Relaxed structures from a DFT study of Al on Ga's site next to Si on Ga's site in GaN (P63mc)

They can include metastable forms, forms that only their symmetry keeps from distorting, and reference structures, such as a clean host or a free molecule. Many lattices were held, and may come from another functional. Learned potentials proposed many of the starting structures, and made any amorphous part.

A supercell with the defect (1 Al, 34 Ga, 36 N and 1 Si atoms, charge +1), relaxed in r2SCAN:
72
Lattice="-7.9599 2.7574 5.1846 7.9599 -2.7574 5.1846 4.7759 8.2721 5.1846" pbc="T T T"
N -0.028 1.831 1.955
Ga -1.607 0.904 2.599
Ga 1.583 0.904 2.577
N -1.602 0.918 4.544
N 1.589 0.903 4.544
N -3.188 3.683 4.544
N 3.186 3.685 4.549
N 6.354 -1.832 4.556
N 4.772 0.909 4.555
N 0.001 3.671 4.55
Ga 4.755 -0.929 5.181
Ga -3.186 1.846 5.16
Ga 0 1.832 5.183
Ga 3.178 1.843 5.178
Ga 6.37 1.828 5.184
Ga -1.587 4.596 5.185
Ga 1.589 4.6 5.183
Ga 4.778 4.6 5.191
Ga 3.198 7.352 5.181
N 6.38 7.346 7.049
N -3.185 1.838 7.109
N 0.015 1.815 7.143
N 3.172 1.845 7.135
N 6.352 1.816 7.14
N -4.784 4.596 7.143
N -1.58 4.612 7.142
N 1.577 4.625 7.139
N 4.779 4.594 7.144
N 7.966 4.6 7.111
N 3.191 7.352 7.135
N 4.634 -0.996 7.194
N 0.002 7.515 7.194
Ga -1.594 0.921 7.778
Ga 1.609 0.914 7.796
Ga 4.75 0.925 7.784
Ga 7.958 0.915 7.782
Ga -3.185 3.681 7.775
Ga 0.006 3.671 7.78
Ga 3.177 3.692 7.777
Ga 6.373 3.671 7.774
Ga 9.56 3.682 7.775
Ga -4.781 6.436 7.779
Ga -1.597 6.449 7.785
Ga 4.797 6.438 7.764
Ga 7.956 6.439 7.751
Ga 1.604 6.456 7.786
Si -0.005 9.196 7.784
N -0.042 9.216 9.576
N 1.59 0.871 9.746
N 0.005 3.669 9.731
N 3.181 3.676 9.731
N 6.384 3.683 9.74
N 9.552 3.689 9.74
N -1.59 6.432 9.73
N 1.596 6.444 9.731
N 4.793 6.44 9.731
N 7.959 6.436 9.7
N -3.139 9.212 9.744
Ga -0.001 7.351 10.346
Al -1.595 10.112 10.335
Ga 0 1.83 10.369
Ga 3.173 1.837 10.374
Ga 1.59 4.597 10.373
Ga 4.776 4.593 10.363
Ga 7.965 4.618 10.364
Ga 6.387 7.343 10.365
Ga 3.196 7.351 10.374
N 1.587 4.599 12.326
N 4.778 4.596 12.32
N 3.219 7.35 12.331
N 6.505 7.275 12.368
Ga 4.796 6.417 12.979

A supercell with the defect (1 Al, 34 Ga, 36 N and 1 Si atoms, charge +1), relaxed in HSE06:
72
Lattice="-7.9599 2.7574 5.1846 7.9599 -2.7574 5.1846 4.7759 8.2721 5.1846" pbc="T T T"
N -0.028 1.831 1.956
Ga -1.606 0.902 2.6
Ga 1.584 0.905 2.576
N -1.601 0.918 4.545
N 1.59 0.903 4.545
N -3.187 3.683 4.545
N 3.186 3.685 4.55
N 6.354 -1.832 4.556
N 4.772 0.909 4.556
N 0.001 3.672 4.551
Ga 4.754 -0.929 5.178
Ga -3.183 1.847 5.159
Ga 0.001 1.833 5.183
Ga 3.178 1.843 5.177
Ga 6.369 1.828 5.184
Ga -1.587 4.597 5.185
Ga 1.589 4.601 5.183
Ga 4.778 4.6 5.191
Ga 3.196 7.353 5.181
N -3.184 1.838 7.11
N 0.015 1.815 7.144
N 3.172 1.845 7.136
N 6.351 1.816 7.141
N -4.783 4.596 7.144
N -1.58 4.613 7.143
N 1.577 4.625 7.14
N 4.779 4.594 7.144
N 7.966 4.6 7.111
N 6.38 7.346 7.054
N 3.19 7.352 7.136
N 4.635 -0.995 7.193
N 0.002 7.514 7.193
Ga 7.958 6.438 7.748
Ga -1.593 0.92 7.777
Ga 1.611 0.916 7.795
Ga 4.75 0.926 7.785
Ga 7.957 0.915 7.781
Ga -3.184 3.68 7.774
Ga 0.006 3.672 7.78
Ga 3.177 3.692 7.777
Ga 6.373 3.671 7.773
Ga 9.56 3.681 7.773
Ga -4.781 6.436 7.779
Ga -1.599 6.449 7.785
Ga 4.796 6.437 7.762
Ga 1.605 6.456 7.786
Si -0.004 9.196 7.783
N -0.038 9.214 9.577
N 1.59 0.876 9.745
N 0.004 3.669 9.732
N 3.181 3.676 9.732
N 6.384 3.683 9.74
N 9.551 3.689 9.74
N -1.591 6.431 9.73
N 1.597 6.443 9.732
N 4.792 6.44 9.731
N 7.959 6.436 9.699
N -3.143 9.211 9.743
Ga -0.002 7.348 10.345
Al -1.597 10.113 10.334
Ga -0.002 1.831 10.369
Ga 3.175 1.838 10.375
Ga 1.59 4.595 10.372
Ga 4.776 4.594 10.363
Ga 7.965 4.619 10.361
Ga 6.387 7.342 10.361
Ga 3.195 7.351 10.373
N 1.586 4.599 12.327
N 4.778 4.597 12.321
N 3.219 7.349 12.331
N 6.505 7.276 12.369
Ga 4.796 6.416 12.979

A supercell with the defect (1 Al, 34 Ga, 36 N and 1 Si atoms, charge +1), relaxed in PBEsol:
72
Lattice="-7.9599 2.7574 5.1846 7.9599 -2.7574 5.1846 4.7759 8.2721 5.1846" pbc="T T T"
N -0.027 1.832 1.955
Ga -1.604 0.903 2.6
Ga 1.584 0.905 2.579
N -1.601 0.918 4.544
N 1.59 0.905 4.545
N -3.188 3.683 4.544
N 0.001 3.672 4.55
N 3.186 3.685 4.548
N 6.354 -1.832 4.555
N 4.772 0.909 4.555
Ga 4.756 -0.928 5.179
Ga -3.183 1.847 5.161
Ga 0 1.833 5.184
Ga 3.178 1.842 5.178
Ga 6.369 1.829 5.184
Ga -1.587 4.596 5.185
Ga 1.588 4.599 5.183
Ga 4.777 4.599 5.191
Ga 3.195 7.352 5.181
N -3.185 1.838 7.11
N 0.014 1.816 7.142
N 3.172 1.845 7.135
N 6.352 1.817 7.14
N -4.783 4.596 7.143
N -1.581 4.611 7.141
N 1.578 4.623 7.138
N 4.779 4.594 7.143
N 7.966 4.6 7.111
N 6.38 7.347 7.058
N 3.191 7.351 7.135
N 4.642 -0.991 7.19
N 0.003 7.506 7.19
Ga -1.593 0.921 7.778
Ga 1.609 0.918 7.795
Ga 4.751 0.927 7.785
Ga 7.958 0.915 7.782
Ga -3.184 3.681 7.775
Ga 0.006 3.672 7.78
Ga 3.177 3.692 7.777
Ga 6.373 3.671 7.774
Ga 9.561 3.681 7.775
Ga -4.781 6.437 7.779
Ga -1.598 6.448 7.785
Ga 4.796 6.438 7.765
Ga 7.958 6.438 7.752
Ga 1.605 6.454 7.786
Si -0.003 9.196 7.782
N -0.035 9.212 9.581
N 1.59 0.88 9.744
N 0.003 3.67 9.731
N 3.182 3.677 9.73
N 6.383 3.683 9.739
N 9.551 3.688 9.738
N -1.591 6.432 9.73
N 1.597 6.442 9.731
N 4.791 6.44 9.731
N 7.959 6.436 9.701
N -3.147 9.209 9.742
Ga -0.001 7.347 10.347
Al -1.595 10.112 10.336
Ga -0.001 1.832 10.369
Ga 3.174 1.839 10.375
Ga 1.59 4.595 10.373
Ga 4.776 4.594 10.363
Ga 7.964 4.617 10.362
Ga 6.386 7.343 10.363
Ga 3.195 7.351 10.374
N 1.587 4.599 12.326
N 4.778 4.596 12.319
N 3.217 7.35 12.33
N 6.499 7.28 12.367
Ga 4.794 6.416 12.979

A supercell with the defect (1 Al, 34 Ga, 36 N and 1 Si atoms, charge +1), relaxed in RPBE:
72
Lattice="-7.9599 2.7574 5.1846 7.9599 -2.7574 5.1846 4.7759 8.2721 5.1846" pbc="T T T"
N -0.029 1.831 1.956
Ga -1.608 0.904 2.599
Ga 1.583 0.902 2.576
N -1.604 0.918 4.545
N 1.589 0.903 4.543
N -3.189 3.683 4.544
N 3.187 3.687 4.549
N 6.353 -1.831 4.557
N 4.772 0.909 4.556
N 0.001 3.671 4.551
Ga 4.755 -0.928 5.182
Ga -3.188 1.846 5.16
Ga -0.001 1.831 5.184
Ga 3.177 1.843 5.176
Ga 6.37 1.828 5.184
Ga -1.588 4.595 5.185
Ga 1.588 4.6 5.183
Ga 4.779 4.601 5.191
Ga 3.199 7.352 5.18
N 6.382 7.346 7.044
N -3.185 1.838 7.109
N 0.015 1.814 7.143
N 3.17 1.846 7.134
N 6.352 1.815 7.141
N -4.784 4.596 7.144
N -1.58 4.612 7.142
N 1.576 4.625 7.138
N 4.78 4.594 7.144
N 7.967 4.6 7.11
N 3.192 7.351 7.135
N 4.634 -0.995 7.194
N 0.003 7.515 7.194
Ga -1.595 0.921 7.779
Ga 1.609 0.914 7.797
Ga 4.75 0.926 7.784
Ga 7.958 0.914 7.782
Ga -3.184 3.681 7.775
Ga 0.006 3.67 7.779
Ga 3.176 3.693 7.777
Ga 6.374 3.67 7.774
Ga 9.561 3.683 7.775
Ga -4.78 6.437 7.779
Ga -1.596 6.449 7.784
Ga 4.799 6.439 7.763
Ga 7.956 6.439 7.75
Ga 1.604 6.456 7.786
Si -0.005 9.197 7.784
N -0.044 9.217 9.577
N 1.59 0.869 9.747
N 0.005 3.668 9.731
N 3.181 3.676 9.73
N 6.385 3.683 9.74
N 9.552 3.69 9.74
N -1.59 6.431 9.73
N 1.596 6.444 9.732
N 4.792 6.441 9.73
N 7.959 6.436 9.699
N -3.137 9.213 9.745
Ga -0.002 7.352 10.346
Al -1.593 10.111 10.333
Ga 0 1.829 10.369
Ga 3.172 1.837 10.375
Ga 1.589 4.596 10.373
Ga 4.776 4.593 10.361
Ga 7.965 4.619 10.366
Ga 6.386 7.343 10.366
Ga 3.195 7.351 10.374
N 1.586 4.599 12.326
N 4.778 4.597 12.318
N 3.22 7.35 12.331
N 6.505 7.276 12.368
Ga 4.798 6.417 12.98
